Task: estimate the rev-vdW-DF2 result for Cl* on Si-precovered, Ni/Si-terminated NiSi(111) (13.0 Si*/nm²) (slab area 1.16 × 10⁻¹⁴ cm² per cell) (remark: this method missed its lab check on clean surfaces).
Answer: E_ads (negative if bound) -3.64 eV and change in adsorption energy relative to the clean surface (positive = weaker binding) 0.19 eV